Calculated properties

With HSE06, we obtain for a complex of N in an interstitial position and H in an interstitial position in 4H-SiC in P63mc, No. 186 (spin-polarized, total moment 1 μB at charge state +1 and 0 μB at charge state 0) (remark: such values missed their lab check) a PL FWHM (0 K, electron capture, initial charge +1) of 0.50 eV.
With HSE06, we obtain for a vacancy of Si in diamond cubic Si in Fd-3m (net spin 0 μB at charge +2 and 1 μB at charge +1) (remark: may be wrong, to judge by measurements; such values missed their lab check) a PL FWHM (0 K, electron capture, initial charge +2) of 0.10 eV.
With HSE06, we obtain for Ti in an interstitial position in monoclinic HfO2 (spin-polarized, total moment 0 μB at charge state +2 and 1 μB at charge state +1) (remark: the spin is unsure; a lower electronic state was found; such values missed their lab check) a PL FWHM (0 K, electron capture, initial charge +2) of 0.49 eV.
With HISS, we obtain for a complex of an In-site vacancy and a Li-on-Zn substitution in ZnGaInO4 in P2/m, No. 10 (cation-ordered structure, In site coordinated by 6 O, average distance 2.19 Å, total magnetic moment 2 μB for q = 0 and 1 μB for q = -1) (remark: the same atoms are lower as another defect; such values missed their lab check) a PL FWHM (0 K, electron capture, initial charge 0) of 0.53 eV.